Simulation summary

Crystal & Space group & System & Theory & Remark & Result & experiment \\
\hline
cubic FeIr3 & Pm-3m & iron-site lead, 1 in 8 & AM05 & - & near-Fermi-level density of states (DOS, window half-width ≈ 0.4 eV) 1.167 states/eV per atom; spin polarisation near the Fermi level 19.72 %; total spin moment per cell 19.95 Bohr magnetons; largest local magnetic moment (spin contribution) 2.557 Bohr magnetons & - \\
tetragonal Ti4Zr2CoRh5 & I4/mmm & - & r2SCAN meta-GGA & - & near-Fermi-level density of states (DOS, window half-width ≈ 0.4 eV) 0.692 states/eV per atom; spin polarisation near the Fermi level 19.29 %; largest local magnetic moment (spin contribution) 1.446 Bohr magnetons & - \\
hexagonal NiCu15 & P-6m2 & - & r2SCAN meta-GGA & - & a-axis lattice constant 5.041 Å; unit cell dimension c 8.273 Å & - \\
ScPd & - & (110)-oriented film, about 9 Å thick, with Y for the outermost Sc & DFT-LDA & - & vacuum work function 2.7 eV & - \\
Ga3P2As & R3 & Se substituting for As (site 1 of 2), 1 in 4 & DFT-LDA & - & theoretical max. energy gap near E_F 0.837 eV; theoretical occupied-unoccupied gap 0.000 eV & - \\
Ag2TeCl6 & R-3 & sheet, 1 layer & PBEsol+D3(BJ) & - & ionization energy 6.8 eV & - \\
cubic Ti2CrIr (110) surface & Fm-3m & 6.4 Å film & r2SCAN+rVV10 & - & magnetic moment per atom 0.6 μB per atom & - \\
Be2SnSiSb3As & P1 & - & PET-MAD-S 1.6 (machine-learned potential) & - & mean atomic volume 25 Å3/atom & - \\
orthorhombic InGaAlSb3 & Amm2 & - & TM & doubtful: it includes the strain energy of another functional's geometry & heat of formation 0.0 eV per atom & - \\
Ni2Si & Fm-3m & (111) surface, 9.1 Å film & HSE06 hybrid DFT & - & theoretical energy band gap 0.0 eV & bulk Ni2Si (Pnma): band gap 0 eV (metallic, no gap) \\
cubic Sc6ZrS8 & Fm-3m & neutral sulfur self-interstitial, 30-atom cell & HSE06 hybrid DFT & - & near-Fermi-level density of states (DOS, window half-width ≈ 0.4 eV) 0.348 states/eV per atom & - \\
monoclinic In3SnBi (001) surface & C2/m & 10.6 Å film & r2SCAN meta-GGA & - & vacuum work function 4.0 eV & - \\
Mg2CdTe3 & Cc & (010) surface, 6.8 Å film & DFT-LDA & doubtful: it includes the strain energy of another functional's geometry & E_surf 0.4 J m-2 & - \\
tetragonal Nb3Ru4Al (110) surface & P4/mmm & 8.7 Å film & r2SCAN meta-GGA & - & E_surf 2.2 J m-2 & - \\
tetragonal ScTiCo2 & P4/mmm & scandium-site yttrium, 1 in 8 & PBEsol+DMFT & - & max. long-lived d moment (PM state) 0.313 Bohr magnetons; highest instantaneous on-site magnetic moment of the d electrons 1.611 Bohr magnetons & - \\
cubic LaScGa2 (110) surface & Fm-3m & 7.5 Å film & r2SCAN meta-GGA & - & vacuum work function 3.7 eV & - \\